DFT results

crystal  symmetry  case  method  remark  energy of defect formation with the Fermi level at the gap centre [eV]  q minimizing the formation energy E_f(q) at EF = Eg/2 above the VBM [e]
ordered GeSe0.25S0.75  No. 2  point defect Cu(Ge), an ordered alloy, on the 2i site with 2 S + 1 Se neighbours at a mean 2.48 Å, with the pure elements as reservoirs  rev-vdW-DF2 with HSE06 band edges  not checked against measurements  0.42  -1
ordered Mg0.75Cd0.25Te  No. 215  point defect Mn(Mg), an ordered alloy, with the pure elements as reservoirs  r2SCAN+rVV10 with HSE06 band edges  not checked against measurements  0.90  0.00